β-Mg3As2 (P-3m1) by HSE06 -> computed band gap 1.5 eV; vs experiment: Mg3As2 (cubic, Ia-3): band gap 2.6 eV
SnAg2LaSi (I4mm, No. 107) by r²SCAN (remark: metallic, and in good metals electrons carry most of the heat) -> bulk over shear modulus 1.86, longitudinal sound speed 4.37 km/s, transverse sound speed 2.45 km/s, mean sound speed 2.72 km/s, Debye temperature 289 K, minimum lattice thermal conductivity 0.65 W/(m K)
Tl2MgRh3F12 (R-3m) by r²SCAN -> plasma frequency 0.74 eV, rms Fermi velocity 1.08 ×10⁵ m/s, resistivity times mean free path 115 ×10⁻¹⁶ Ω m², lowest plasma frequency 0.04 eV, highest plasma frequency 0.91 eV, resistivity times mean free path along best axis 76.6 ×10⁻¹⁶ Ω m²
TiPd2Si (Cmcm, No. 63) by r²SCAN -> interband ε2 (3 eV) 16, interband ε2 (5 eV) 7.0
Bi4Sr8OF2 (I4/mmm, No. 139) by r²SCAN+rVV10 -> electron mass (in the ab plane) 0.38 m_e, electron mass (along c) 6.8 m_e
Am2CeO6 (P-3m1, No. 164) by r²SCAN -> permittivity at 633 nm (ε1) 2.8, permittivity at 633 nm (ε2) 1.5
CrLuO4Cl (C2/m, No. 12) by r²SCAN -> nearest neighbours (Cr–O) 1.61 Å, nearest neighbours (Lu–O) 2.24 Å, nearest neighbours (Lu–Cl) 2.63 Å
Ga3V4Ti2N3 (C2/c, No. 15) by r²SCAN -> nearest neighbours (V–N) 2.01 Å, nearest neighbours (Ti–N) 2.05 Å, nearest neighbours (V–Ga) 2.70 Å
CuAg2CaF6 (P21/c, No. 14) by r²SCAN+U -> other spins edge below the valence band top 0.01 eV, other spins edge above the conduction band bottom 0.24 eV
TiYP (P4/nmm, No. 129) by r²SCAN -> site moments (Y) 0.18 μB
LiNa2As (P63/mmc, No. 194) by r²SCAN shifted to the HSE06 gap -> refractive index at 589 nm (across c) 2.89, refractive index at 589 nm (along c) 3.31
AlPtSr2O6 (R-3m, No. 166) by r²SCAN -> states at the Fermi level per eV per atom of its element (Sr 4d) 0.026, states at the Fermi level per eV per atom of its element (Pt 5d) 0.63, states at the Fermi level per eV per atom of its element (Al 3p) 0.007, states at the Fermi level per eV per atom of its element (O 2p) 0.22